DFT results

Au1 Fe2 Pd2 in C2/m | DFT (r2SCAN) | orbital-resolved DOS at E_F for Fe 3d (eV⁻¹ per Fe atom): 0.66 | orbital-resolved DOS at E_F for Pd 4d (eV⁻¹ per Pd atom): 0.20 | orbital-resolved DOS at E_F for Au 5d (eV⁻¹ per Au atom): 0.10